Computed values

At the HSE06@PBE level, C replacing N (C_{N}) (next to 3 Si) in Ge3 N8 Si3 [P-6] (6.25% C doping) shows a computed gap between filled and empty levels of 1.848 eV, a net spin moment of the cell of 1 μB and a largest spin moment on one atom of 0.230 μB.
At the PBEsol level, a neutral Ge-on-Si antisite defect (Ge_{Si}) in Ge3 Si1 [P3m1] (supercell size: 36 atoms) shows a computed gap between filled and empty levels of 0.000 eV.
At the LDA level, a neutral Pd-on-Sn antisite defect (Pd_{Sn}) in half-Heusler HfPdSn [F-43m] (supercell size: 24 atoms) shows a computed gap between filled and empty levels of 0.000 eV.
According to PBE, Cu replacing Pt (Cu_{Pt}) (6-fold site) in K1 Pt2 Se3 [R-3m] (on 1 of 8 sublattice sites) has a computed gap between filled and empty levels of 0.000 eV.
According to PBEsol, Cd replacing In (Cd_{In}) in indium mononitride (12.5% Cd doping) has a computed gap between filled and empty levels of 0.000 eV.
According to WC, Si7 Sn1 [Pm] has a computed gap between filled and empty levels of 0.081 eV.
At the PW91 level, neutral O in an interstitial position (O_{i}) in N1 Ru2 Zr4 [Fd-3m] (supercell size: 28 atoms) shows a computed gap between filled and empty levels of 0.000 eV.
According to PBE+D3(BJ), Sb replacing Te (Sb_{Te}) (site 1 of 4) in Mo1 Se4 Te4 W3 [Cm] (25% Sb doping) has a computed gap between filled and empty levels of 0.000 eV.